Calculated properties

Ta1 Ti1 in P4/mmm, No. 123
functional: PBEsol
density of states within about 0.4 eV of the Fermi level: 1.649 states/eV per atom

L12 titanium trialuminide in Pm-3m, No. 221, point defect In_Ti, 1 in 8
functional: HSE06
density of states within about 0.4 eV of the Fermi level: 0.423 states/eV per atom

Mn3Ge in I4/mmm, neutral Mn vacancy (site 2 of 2), 32-atom cell
functional: optPBE-vdW
density of states within about 0.4 eV of the Fermi level: 0.781 states/eV per atom
spin polarisation near the Fermi level: -33.18 %
net spin moment of the cell: 5.916 μB
largest spin moment on one atom: 2.630 μB

Mn3 Ta1 V2 in P4/mmm, No. 123, neutral point defect B_i, 24-atom cell
functional: AM05
density of states within about 0.4 eV of the Fermi level: 0.628 states/eV per atom

Ag1 Pt2 Se4 in I4_1/amd, No. 141, point defect Pd_Pt, 1 in 8
functional: MS-PBEl
density of states within about 0.4 eV of the Fermi level: 0.444 states/eV per atom

WV2O6 in P42/mnm, Sn substituting for V, 1 in 8
functional: r2SCAN
density of states within about 0.4 eV of the Fermi level: 0.286 states/eV per atom
spin polarisation near the Fermi level: 96.51 %
net spin moment of the cell: 15 μB
largest spin moment on one atom: 1.669 μB

Al1 C2 S1 Ti4 in P-6m2, No. 187
functional: rev-vdW-DF2
density of states within about 0.4 eV of the Fermi level: 0.346 states/eV per atom

Al3 W1 in Pmm2, No. 25
functional: r2SCAN
density of states within about 0.4 eV of the Fermi level: 0.312 states/eV per atom